Computed values

P_O in orthorhombic zirconium oxide ZrO2 (Pca2_1) (on the 4a site with 3 Zr + 1 O neighbours at a mean 2.23 Å, with the pure elements as reservoirs) was studied in rev-vdW-DF2 with HSE06 band edges (remark: not checked against measurements), where its defect formation enthalpy with the Fermi energy at midgap equals 7.48 eV and its defect charge state q (E_F at midgap) equals 1 e.
Ir_W in 2H-WSe2 (with the pure elements as reservoirs) was studied in rev-vdW-DF2 with HSE06 band edges (remark: not checked against measurements), where its defect formation enthalpy with the Fermi energy at midgap equals 3.20 eV and its defect charge state q (E_F at midgap) equals 0.00 e.
Nb_Si in 3C-SiC (F-43m) (with the pure elements as reservoirs) was studied in hybrid DFT (HSE06) (remark: a hybrid suits this metal reservoir poorly; not checked against measurements), where its defect formation enthalpy with the Fermi energy at midgap equals 2.35 eV, its defect charge state q (E_F at midgap) equals 1 e and its charge-state +1 formation energy (E_F at the VB maximum) equals 1.23 eV.
Within hybrid DFT (HSE06), Ga_Ge in rutile GeO2 (with the pure elements as reservoirs) (remark: not checked against measurements) is found to have a defect formation enthalpy with the Fermi energy at midgap of 0.30 eV, a defect charge state q (E_F at midgap) of -1 e, a charge-state 0 formation energy (E_F at the VB maximum) of 1.97 eV and a charge-state -1 formation energy (E_F at the VB maximum) of 2.21 eV.
N_i in orthorhombic hafnium zirconium oxide HfZrO4 (Cmmm) (with the pure elements as reservoirs) was studied in hybrid DFT (HSE06) (remark: a lower state may be missing; not checked against measurements), where its defect formation enthalpy with the Fermi energy at midgap equals 4.18 eV, its defect charge state q (E_F at midgap) equals -1 e, its charge-state +3 formation energy (E_F at the VB maximum) equals -0.51 eV, its charge-state +2 formation energy (E_F at the VB maximum) equals 0.93 eV, its charge-state +1 formation energy (E_F at the VB maximum) equals 2.80 eV and its charge-state 0 formation energy (E_F at the VB maximum) equals 4.70 eV.
Hf_Al in cubic aluminum antimonide AlSb (F-43m) (with the pure elements as reservoirs) was studied in r²SCAN+rVV10 with HSE06 band edges (remark: not checked against measurements), where its defect formation enthalpy with the Fermi energy at midgap equals 1.45 eV and its defect charge state q (E_F at midgap) equals 1 e.
Br_O in rhombohedral zinc indium gallium oxide ZnInGaO4 (R3m) (on the 3a site with 1 Ga + 3 Zn neighbours at a mean 1.98 Å, with the pure elements as reservoirs) was studied in hybrid DFT (HSE06) (remark: not checked against measurements), where its defect formation enthalpy with the Fermi energy at midgap equals 1.84 eV, its defect charge state q (E_F at midgap) equals 1 e and its charge-state +1 formation energy (E_F at the VB maximum) equals 0.33 eV.
Au_Cd in zinc-blende CdTe (F-43m) (with the pure elements as reservoirs) was studied in hybrid DFT (HSE06) (remark: not checked against measurements), where its defect formation enthalpy with the Fermi energy at midgap equals 1.45 eV, its defect charge state q (E_F at midgap) equals -1 e, its charge-state 0 formation energy (E_F at the VB maximum) equals 1.86 eV and its charge-state -1 formation energy (E_F at the VB maximum) equals 2.24 eV.
P_Hf in baddeleyite-type HfO2 (with the pure elements as reservoirs) was studied in r²SCAN with HSE06 band edges (remark: not checked against measurements), where its defect formation enthalpy with the Fermi energy at midgap equals 7.04 eV and its defect charge state q (E_F at midgap) equals 1 e.
Within hybrid DFT (HSE06), Mg on Mo's site in 2H-MoS2 (P63/mmc) (with the pure elements as reservoirs) (remark: a hybrid suits this metal reservoir poorly; not checked against measurements) is found to have a defect formation enthalpy with the Fermi energy at midgap of 3.38 eV, a defect charge state q (E_F at midgap) of -1 e, a charge-state 0 formation energy (E_F at the VB maximum) of 3.91 eV, a charge-state -1 formation energy (E_F at the VB maximum) of 4.11 eV and a charge-state -2 formation energy (E_F at the VB maximum) of 4.99 eV.
H on N's site in BN (F-43m) (with the pure elements as reservoirs) was studied in hybrid DFT (HSE06) (remark: not checked against measurements), where its defect formation enthalpy with the Fermi energy at midgap equals 7.39 eV, its defect charge state q (E_F at midgap) equals 2 e, its charge-state +2 formation energy (E_F at the VB maximum) equals 1.60 eV, its charge-state +1 formation energy (E_F at the VB maximum) equals 4.73 eV, its charge-state 0 formation energy (E_F at the VB maximum) equals 8.14 eV and its charge-state -2 formation energy (E_F at the VB maximum) equals 16.06 eV.
Fe_i in monoclinic B4C (Cm) (in the growth that favours it most, with chemical potentials relative to the elements of -0.38 eV for Fe) was studied in r²SCAN with HSE06 band edges (remark: a lower state may be missing; not checked against measurements), where its defect formation enthalpy with the Fermi energy at midgap equals 4.19 eV.